{"compound": "BaSr3Sb2O", "space_group": "I4mm", "method": "DFT-r2SCAN", "m_e* [m_0]": 0.23}
{"compound": "K2 Na2 O4 Sn1", "space_group": "C2/m", "method": "TASK", "m_e* [m_0]": 0.50}
{"compound": "Mg2HgZn3O6", "space_group": "P3m1", "method": "r²SCAN+rVV10", "remark": "doubtful: the gap is so narrow that the bands may be inverted", "m_e* [m_0]": 0.19}
{"compound": "ordered Mg0.75Cd0.25O", "space_group": "P-43m", "method": "DFT-PBEsol", "m_e* [m_0]": 0.28}